Calculated properties

With r²SCAN, we obtain for the (010) surface of Gd2Zn(SO4)2(TeO3)2 (space group P-1) (ending in O over O and OTe, from the bulk band edges) an E_vac − E_CBM of 3.1 eV.
With r²SCAN, we obtain for the (010) surface of RbZn2(HPO4)(PO4) (space group P-1) (ending in H over ZnO2, from the bulk band edges) an E_vac − E_CBM of 1.9 eV.